| crystal | case | theory | remark | bond length Al-F [Å] | shortest bond length Al-O [Å] | longest bond length Al-O [Å] | bond length Al-S (to the adsorbate) [Å] |
|---|---|---|---|---|---|---|---|
| amorphous Al2O3 with a surface fluorine density of 7.2 nm⁻² | surface Al atom (bonded to F and 4 O, and to S of the adsorbate; 1.7 Å below the adsorbate-free surface's top heavy atom) beside intact adsorbed EtSH, coverage 0.90 per nm² | r2SCAN+rVV10 | one small patch, and a learned potential made the glass; the surface is metastable, as it has a lower form; a bond of the surface opens | 1.82 | 1.84 | 2.12 | 2.44 |